Computed values

We ran r2SCAN on the Ca_Hf-Y_Hf associate in baddeleyite-type HfO2 (remark: the host may rearrange around Ca_Hf–Y_Hf(-1)) and found that its metastable (−/2−) thermodynamic transition level above the valence band edge is 1.11 eV.